Calculated properties

r²SCAN shifted to the HSE06 gap predicts that calcium yttrium protactinium oxide (Ca2YPaO6) (R3) has a refractive index perpendicular to the c axis at 589 nm of 1.92 and a RI at 589 nm (along c) of 1.90.